{"formula": "BaCd2P2O8", "sg": "R-3", "xc": "r²SCAN", "enthalpy of formation [eV per atom]": -2.40}